- pair of scandium atoms replacing aluminum at the 180-degree domain wall on (213̄0) in wurtzite AlN, an IDB* with a kink every 2½ cells, whose step moves those kinks, charge 0, defect at (0.333, 0.667, 0) and (-0.667, -0.333, 0) of the non-polar parent's cell, one defect per 123 Å² of wall: LDA on r²SCAN+rVV10 geometries (remark: not checked against measurements) defect–domain-wall binding energy (positive = attractive) 0.074 eV, unsigned energy difference of the defect between the two domains 0.000 eV
- AlN (space group F-43m), twin lamella three spacings thick on (111), both faces together, repeated every 53 Å: r2SCAN meta-GGA (remark: not checked against measurements) theoretical bandgap narrowing 0.134 eV, valence band edge shift with respect to the perfect crystal 0.124 eV, CBM shift relative to the perfect crystal -0.010 eV